Ga₂AlSb₃ (P6₃mc), neutral vacant Sb site (next to 3 Al and 1 Ga), 36-atom cell / r2SCAN / mean outward relaxation of the nearest neighbours around the defect -0.317 angstrom / largest atomic shift in the host crystal 0.426 angstrom
Ga3Al2P3Sb2 (Imm2) / SevenNet-0+D3(BJ) (machine-learned potential) / atomic volume 23.1 A^3/atom